Computed values

SiC, P migration by the vacancy mechanism, 4H, on Si's site, paired with a vacancy of Si, charge +1 / RPA+ on HSE06's orbitals (remark: The program warned of excitonic_instability at the lowest form or on the highest hop, so an electronic state may not be the lowest; At the highest saddle the closed shell isn't the lowest electronic state; If the spin changes on the way, to 2 unpaired electrons, the barrier in r2SCAN could be as low as 5.53 eV; If the spin changes on the way, to 2 unpaired electrons, the barrier in HSE06 could be as low as 6.24 eV; The program warned of gap_may_close; this method missed its lab check) / Em in the (0 0 1) plane: 6.52 eV
wurtzite zinc oxide, As hopping between interstitial positions, q = +3 / RPA+ on HSE06's orbitals (remark: In r2SCAN a form with the displaced host atom further from the guest, or the host further rearranged, lies up to 0.4 eV below the lowest compact form; this method missed its lab check) / Em in the (0 0 1) plane: 1.01 eV
rutile tin dioxide [P42/mnm], vanadium hopping between interstitial positions, q = +4, unpaired electrons: 1 / HSE06 hybrid DFT / barrier to migration in the [0 0 1] direction: 0.63 eV
zinc blende gallium arsenide, Ga-vacancy-assisted migration of Ga-site Zr, q = -2 / HSE06 hybrid DFT (remark: this method missed its lab check) / migration energy barrier for 3D percolation: 2.11 eV
BeO [P63mc], B migration by the interstitial mechanism, wurtzite, charge -1 / r2SCAN meta-GGA / Em in the (0 0 1) plane: 0.82 eV / 3D migration energy Em (upper bound): 1.25 eV
In2O3, Ca migration by the vacancy mechanism, bixbyite, on In's site, paired with a vacancy of In, charge -4 / RPA+ on r²SCAN's orbitals (remark: The guest and the vacancy have formal charges of one sign, so they may repel, and be kept together only by the definition; this method missed its lab check) / migration energy barrier for 3D percolation: 2.14 eV
fluorite-type calcium fluoride [Fm-3m], Al hopping between interstitial positions, q = +1 / r2SCAN meta-GGA / migration energy (Em) for three-dimensional transport: 1.12 eV
Si3N4, Fe migration by the interstitial mechanism, β-phase, charge 0, unpaired electrons: 2 / r2SCAN meta-GGA (remark: this method missed its lab check) / ΔEm ([0 0 1] direction): 0.37 eV
GaP [F-43m], Si migration by the vacancy mechanism, zinc-blende, on Ga's site, paired with a vacancy of Ga, charge -2 / r2SCAN meta-GGA / migration energy (Em) for three-dimensional transport: 2.55 eV / highest transition-state energy among solute hops: 2.55 eV
ZrO2 [P42/nmc], Al migration by the interstitial mechanism, tetragonal, charge +3 / r2SCAN meta-GGA (remark: 1 of the search's elastic bands or relaxations gave no result, which could hide a lower path; The r2SCAN search in 96 sites also met a path whose top is at only about 2.1 eV) / Em in the (0 0 1) plane: 3.15 eV / 3D migration energy Em (upper bound): 3.33 eV
zinc blende aluminum arsenide [F-43m], B hopping between interstitial positions, q = -1 / r2SCAN meta-GGA / migration energy (Em) for three-dimensional transport: 0.43 eV
BN [F-43m], Mn migration by the interstitial mechanism, zinc-blende, charge +2, unpaired electrons: 1 / HSE06 hybrid DFT (remark: If the spin changes on the way, to 3 unpaired electrons, the barrier in r2SCAN could be as low as 2.72 eV; If the spin changes on the way, to 3 unpaired electrons, the barrier in HSE06 could be as low as 2.59 eV) / migration energy (Em) for three-dimensional transport: 2.96 eV